Simulation summary

Q: What does rev-vdW-DF2 give for solid Ti(C4H10Se)2Cl4 (C4H10Se has SMILES CC[Se]CC) (4 formula units per primitive cell of the P21/c molecular crystal) (remark: this method missed its lab check on differences between like compounds; probably too high, as the crystal has no thermal expansion or disorder)?
A: The ΔS$_{subl}$ (T = 298 K, P = 1 bar) is 238 J/(mol K).

Task: estimate the rev-vdW-DF2 result for solid Cu(C10H12NO)2 (C10H12NO has SMILES CC(C)N=c1cccccc1[O-]) (P41212 molecular crystal, primitive cell of 4 formula units) (remark: this method missed its lab check on differences between like compounds; probably too high, as the crystal has no thermal expansion or disorder).
Answer: ΔS$_{subl}$ (T = 298 K, P = 1 bar) 253 J/(mol K)